DFT results

When the (101̄0) MoVC₂ surface (P3̄m1, no. 164) (12.4 Å thin film) is calculated with LDA, the electronic density of states near the Fermi level (within about 0.2 eV) is 0.615 states/eV per atom.
We ran HLE17 on the (110) WMo₂Cr surface (P4mm, no. 99) (4.3 Å thin film) and found that its electronic density of states near the Fermi level (within about 0.2 eV) is 1.147 states/eV per atom.
We ran HSE06 on the (100) Sc₂ZrO surface (Cmmm, no. 65) (9.5 Å thin film) and found that its electronic density of states near the Fermi level (within about 0.2 eV) is 0.687 states/eV per atom.
When the (001) SrMg₂Ag surface (Cmcm, no. 63) (12.6 Å thin film) is calculated with PBEsol, the electronic density of states near the Fermi level (within about 0.2 eV) is 0.565 states/eV per atom.